[r2SCAN] MnHfN2 (I41/amd): unscreened plasma energy of free electrons = 4.17 eV, least unscreened plasma energy over polarisations = 2.69 eV, lowest plasmon = 15.89 eV, sunlight absorbed by an opaque piece = 64 %, daylight through a 10 nm film = 73 %, width of hyperbolic range = 0.09 eV
[r2SCAN] Y6Rh2Ga (Immm): unscreened plasma energy of free electrons = 1.66 eV, least unscreened plasma energy over polarisations = 1.49 eV, lowest plasmon = 12.26 eV, plasmonic quality −ε1/ε2 at 633 nm = 0.06, sunlight absorbed by an opaque piece = 44 %, daylight through a 10 nm film = 24 %
[r2SCAN] MnCoSi (P-62m): unscreened plasma energy of free electrons = 3.35 eV, least unscreened plasma energy over polarisations = 3.26 eV, lowest plasmon = 20.78 eV, sunlight absorbed by an opaque piece = 46 %, daylight through a 10 nm film = 15 %, width of hyperbolic range = 0.00 eV
[r2SCAN] Ag3PtY4 (Pmm2, #25): unscreened plasma energy of free electrons = 3.57 eV, least unscreened plasma energy over polarisations = 2.76 eV, lowest plasmon = 11.67 eV, plasmonic quality −ε1/ε2 at 633 nm = 0.88, sunlight absorbed by an opaque piece = 38 %, daylight through a 10 nm film = 43 %
[r2SCAN] Mg7Zn2 (P-3m1): unscreened plasma energy of free electrons = 6.93 eV, least unscreened plasma energy over polarisations = 6.80 eV, lowest plasmon = 11.25 eV, plasmonic quality −ε1/ε2 at 633 nm = 2.2, sunlight absorbed by an opaque piece = 13 %, daylight through a 10 nm film = 19 %
[r2SCAN] PtCu4Au (Pmmm): unscreened plasma energy of free electrons = 6.38 eV, least unscreened plasma energy over polarisations = 6.30 eV, plasmonic quality −ε1/ε2 at 633 nm = 0.59, sunlight absorbed by an opaque piece = 29 %, daylight through a 10 nm film = 28 %, width of hyperbolic range = 0.00 eV
[r2SCAN] Au8YZn4 (I4/mmm, #139): unscreened plasma energy of free electrons = 5.92 eV, least unscreened plasma energy over polarisations = 5.84 eV, plasmonic quality −ε1/ε2 at 633 nm = 1.4, sunlight absorbed by an opaque piece = 25 %, daylight through a 10 nm film = 30 %, width of hyperbolic range = 0.00 eV
[r2SCAN] La2IrGe3 (Fmmm): unscreened plasma energy of free electrons = 1.91 eV, least unscreened plasma energy over polarisations = 1.81 eV, lowest plasmon = 13.61 eV, sunlight absorbed by an opaque piece = 51 %, daylight through a 10 nm film = 27 %, width of hyperbolic range = 0.00 eV
[r2SCAN] La2Si3Zn5 (P4mm, #99): unscreened plasma energy of free electrons = 2.94 eV, least unscreened plasma energy over polarisations = 2.49 eV, lowest plasmon = 14.12 eV, sunlight absorbed by an opaque piece = 42 %, daylight through a 10 nm film = 18 %, width of hyperbolic range = 0.00 eV
[r2SCAN] CoHfNiTi (F-43m, #216): unscreened plasma energy of free electrons = 4.34 eV, lowest plasmon = 14.75 eV, sunlight absorbed by an opaque piece = 45 %, daylight through a 10 nm film = 30 %, mean interband ε2 from 800 to 2500 nm = 35
[r2SCAN] SrMgPd (P-62m): unscreened plasma energy of free electrons = 3.90 eV, lowest plasmon = 7.57 eV, plasmonic quality −ε1/ε2 at 633 nm = 1.5, sunlight absorbed by an opaque piece = 33 %, daylight through a 10 nm film = 48 %, width of hyperbolic range = 0.00 eV
[r2SCAN+rVV10] As16Te3 (R-3m, #166): unscreened plasma energy of free electrons = 1.59 eV, least unscreened plasma energy over polarisations = 1.00 eV, lowest plasmon = 18.67 eV, sunlight absorbed by an opaque piece = 39 %, daylight through a 10 nm film = 12 %, width of hyperbolic range = 0.00 eV
[r2SCAN] Ga3Sc2Si2 (C2/m, #12): unscreened plasma energy of free electrons = 4.53 eV, least unscreened plasma energy over polarisations = 4.20 eV, lowest plasmon = 15.27 eV, sunlight absorbed by an opaque piece = 38 %, daylight through a 10 nm film = 14 %, width of hyperbolic range = 0.00 eV
[r2SCAN] Pt4Sc2Si3Zn (P-4m2, #115): unscreened plasma energy of free electrons = 4.01 eV, least unscreened plasma energy over polarisations = 3.41 eV, lowest plasmon = 18.81 eV, plasmonic quality −ε1/ε2 at 633 nm = 0.14, sunlight absorbed by an opaque piece = 44 %, daylight through a 10 nm film = 33 %
[r2SCAN] Mg3NiSi3 (C2/m, #12): unscreened plasma energy of free electrons = 4.41 eV, least unscreened plasma energy over polarisations = 3.48 eV, lowest plasmon = 16.08 eV, sunlight absorbed by an opaque piece = 47 %, daylight through a 10 nm film = 24 %, width of hyperbolic range = 0.00 eV
[r2SCAN+rVV10] Y8CTe3Se3 (R-3m): unscreened plasma energy of free electrons = 2.50 eV, least unscreened plasma energy over polarisations = 1.93 eV, lowest plasmon = 15.77 eV, plasmonic quality −ε1/ε2 at 633 nm = 0.10, sunlight absorbed by an opaque piece = 55 %, daylight through a 10 nm film = 52 %
[r2SCAN] Ag2Ca5Pt (Pbam, #55): unscreened plasma energy of free electrons = 3.17 eV, least unscreened plasma energy over polarisations = 2.83 eV, lowest plasmon = 10.35 eV, plasmonic quality −ε1/ε2 at 633 nm = 1.2, sunlight absorbed by an opaque piece = 34 %, daylight through a 10 nm film = 49 %
[r2SCAN] B2CIr2La (I4/mmm, #139): unscreened plasma energy of free electrons = 4.79 eV, least unscreened plasma energy over polarisations = 3.67 eV, lowest plasmon = 15.78 eV, sunlight absorbed by an opaque piece = 46 %, daylight through a 10 nm film = 29 %, width of hyperbolic range = 0.00 eV
[r2SCAN] ScNb4Mn5 (P4/mmm): unscreened plasma energy of free electrons = 3.73 eV, least unscreened plasma energy over polarisations = 2.02 eV, lowest plasmon = 12.77 eV, sunlight absorbed by an opaque piece = 40 %, daylight through a 10 nm film = 15 %, width of hyperbolic range = 0.00 eV
[r2SCAN] Pd2Sc3Zn3 (P-62m, #189): unscreened plasma energy of free electrons = 3.80 eV, least unscreened plasma energy over polarisations = 3.04 eV, lowest plasmon = 12.66 eV, plasmonic quality −ε1/ε2 at 633 nm = 0.39, sunlight absorbed by an opaque piece = 35 %, daylight through a 10 nm film = 30 %
[r2SCAN] Cu5GaZn7 (Imm2, #44): unscreened plasma energy of free electrons = 5.25 eV, least unscreened plasma energy over polarisations = 4.75 eV, lowest plasmon = 12.72 eV, plasmonic quality −ε1/ε2 at 633 nm = 1.1, sunlight absorbed by an opaque piece = 21 %, daylight through a 10 nm film = 15 %
[r2SCAN] Ag2CaSn2 (I4/mmm, #139): unscreened plasma energy of free electrons = 5.25 eV, least unscreened plasma energy over polarisations = 4.90 eV, lowest plasmon = 11.20 eV, sunlight absorbed by an opaque piece = 46 %, daylight through a 10 nm film = 35 %, width of hyperbolic range = 0.00 eV
[r2SCAN] Ga6Ir7Zr4 (Im-3m, #229): unscreened plasma energy of free electrons = 2.16 eV, lowest plasmon = 15.56 eV, sunlight absorbed by an opaque piece = 47 %, daylight through a 10 nm film = 14 %, mean interband ε2 from 800 to 2500 nm = 22
[r2SCAN] Ba2Pd6SiP (R-3m): unscreened plasma energy of free electrons = 2.97 eV, least unscreened plasma energy over polarisations = 2.40 eV, lowest plasmon = 10.77 eV, sunlight absorbed by an opaque piece = 51 %, daylight through a 10 nm film = 30 %, width of hyperbolic range = 0.00 eV